Calculations on Mg2ZrIr3 [Cmmm] with r²SCAN yield a formation energy from the elements of -0.69 eV per atom.

Calculations on rhombohedral NaSmTe2 [No. 166] with HSE (remark: 4f levels left out) yield a calculated min. direct gap of 2.85 eV and a bandgap calculated with spin–orbit coupling (SOC) of 1.49 eV.

Calculations on monoclinic Sb4Te5Se [No. 10] with r2SCAN+rVV10 yield a magnetic moment of 0.00 μ_B/atom.

Calculations on α-Sr2VO4 [I4/mmm] with r2SCAN+U yield a formation energy from the elements of -3.01 eV per atom.

Calculations on cubic AgAl5S8 [No. 216] with DD-r2SCANH with spin-orbit coupling yield a calculated Eg of 2.93 eV.

With r2SCAN+rVV10, we obtain for the (110) surface of CuCdInSe3 [I-42d] a VBM depth below vacuum of 5.24 eV.

Calculations on triclinic ScCr8Ti7F48 [No. 2] with r2SCAN+U yield an atomic volume of 12.7 Å³/atom.

Calculations on a neutral vacant Pt site in NiAs-type PtBi [No. 194] with r2SCAN with the RPA's correction yield a RPA-corrected platinum vacancy formation energy of 0.83 eV.